{"formula": "interstitial Ir in amorphous Ru50Ta50", "case": "inserted into the largest voids, then relaxed, average over sites", "xc": "PBEsol on r2SCAN geometries", "remark": "not checked against measurements; a learned potential made the glass", "solution energy relative to bulk Ir [eV]": -0.15, "E_sol at the TS of the minimum-barrier hop (vs. bulk Ir) [eV]": 0.88}
{"formula": "hydroxylated (101) surface of α-cristobalite SiO2, 4.9 OH nm⁻², all single silanols", "case": "reaction O-AlEt2* + NH3 → O-AlEt(NH2)* + C2H6 (co-reactant's ligand exchange; following O-H* + AlEt3 → O-AlEt2* + C2H6; the grafted Al is bonded to one O and one OH of the surface), surface cell area 1.63 nm²", "xc": "RPBE//r2SCAN+rVV10", "remark": "r2SCAN+rVV10 missed its lab check on barriers", "activation energy from the adsorbed state [eV]": 0.97, "saddle-point energy relative to the separated reactants [eV]": 0.15, "reverse barrier from the adsorbed products [eV]": 0.81}
{"formula": "amorphous InGaZnO4 with 6.9 OH per nm²", "case": "F atom (bonded to Si; F-Si 1.66 Å) of intact adsorbed SiF4, coverage 0.86 per nm²", "xc": "HSE06 ΔSCF on r2SCAN+rVV10 geometries", "remark": "not checked against measurements; one small patch, and a learned potential made the glass; the surface is metastable, as it has a lower form; a bond of the surface opens", "chemical shift ΔEb of the fluorine 1s binding energy relative to fluorine bonded to silicon in SiF4 vapour [eV]": -3.03}
{"formula": "NiSi", "sg": "Pnma", "case": "Al-O pair (Al on Si's site and O off-centre on a vacant Ni site), MnP type structure, 96-site supercell, 4.46 Å apart, on lattice sites 3.75 Å apart, sharing no host neighbours, O beside 3 Si", "xc": "r2SCAN meta-GGA", "remark": "not checked against measurements; may include binding to the vacancy beside O", "binding energy Eb (positive values indicate an attractive interaction) [eV]": 0.073}
{"formula": "gas-phase electron-impact dissociative ionization BClBr2 + e⁻ → Br⁺ + BClBr + 2e⁻", "xc": "B2GP-PLYP-D3(BJ)//ωB97X-D3(BJ)", "remark": "not checked against measurements", "0 K thermochemical threshold energy [eV]": 15.87}
{"formula": "gas-phase electron-impact dissociative ionization NiH2 + e⁻ → H⁺ + NiH + 2e⁻", "xc": "PBE0-D3(BJ)//ωB97X-D3(BJ)", "remark": "not checked against measurements; a ground state's spin is unsure", "0 K thermochemical threshold energy [eV]": 15.59}
{"formula": "gas-phase oxidative addition Ru(chd)(CO)2 + SiH2Cl2 → Ru(SiH2Cl)(chd)Cl(CO)2", "case": "chd: 1,3-cyclohexadiene", "xc": "r2SCAN-D4//ωB97X-D3(BJ)", "remark": "the same calculation in ωB97M-V missed its lab check on transition metals' reaction enthalpies", "enthalpy of reaction at 298 K [kJ/mol]": -53.0}
{"formula": "the reaction MoO2(acac)2* → MoO(acac)2* + O* on Mo(110) precovered with 3.4 C2H5 per nm²", "case": "1.75 nm² cell, acac: acetylacetonate", "xc": "r2SCAN+rVV10//rev-vdW-DF2", "remark": "the same calculation in rev-vdW-DF2 missed its lab check on clean surfaces' barriers; it binds differently on the clean surface", "change in transition-state energy from the clean surface, with both energies relative to the gas [eV]": 1.46}
{"formula": "an isolated pair of neutral Ar and Co atoms", "case": "lowest electronic state found, spin-unrestricted", "xc": "scalar-relativistic r2SCAN", "net number of unpaired electrons at 0.2 Å": 1, "net number of unpaired electrons at 0.25 Å": 1, "net number of unpaired electrons at 0.3 Å": 1, "net number of unpaired electrons at 0.35 Å": 1, "net number of unpaired electrons at 0.4 Å": 1, "net number of unpaired electrons at 0.45 Å": 1}
{"formula": "Al-terminated θ-CuAl2(110) roughened by 0.25 monolayer of its own atoms on random lattice sites", "case": "mean of 2 samples, cut with its top layer 1.35 Å above the next (Al) layer, termination variant 1, 163 Å² surface cell", "xc": "r2SCAN + Boltzmann transport", "remark": "this method missed its lab check on pure metals", "1 - p (0 for a specular surface)": 0.843, "direction-averaged (ρ − ρ_bulk)·d per surface of a thick film [μΩ cm nm]": 11.04, "excess resistivity × film thickness per surface, thick-film limit, for current flow along [001] [μΩ cm nm]": 10.28, "excess resistivity × film thickness per surface, thick-film limit, for current flow along [1-10] [μΩ cm nm]": 11.81}
{"formula": "cubic Cu (copper)", "sg": "Fm-3m", "case": "under uniaxial tension along [210], all other stress components relaxed", "xc": "DFT (PBEsol)", "true stress at 1% elongation [GPa]": 1.23, "true stress at 2.5% elongation [GPa]": 3.01, "true stress at 5% elongation [GPa]": 5.40, "true stress at 6.2% elongation [GPa]": 6.03, "true stress at 7.5% elongation [GPa]": 6.32, "true stress at 8.8% elongation [GPa]": 6.11}
{"formula": "Ta(NMe2)5 adsorbed on fluorinated monoclinic HfO2(001), with 7.6 bridging F per nm²", "case": "coverage 0.95 × 10¹⁴ cm⁻², molecular state", "xc": "r2SCAN+rVV10", "remark": "one of several forms of this termination; the surface is metastable, as it has a lower form", "shortest Ta(adsorbate)-F(surface) bond length [angstrom]": 2.33, "shortest N(adsorbate)-Hf(surface) bond length [angstrom]": 2.30, "largest change in Ta–N bond distance upon adsorption [angstrom]": 0.310, "largest change in C–N bond distance upon adsorption [angstrom]": 0.037, "largest change in C–H bond distance upon adsorption [angstrom]": -0.017}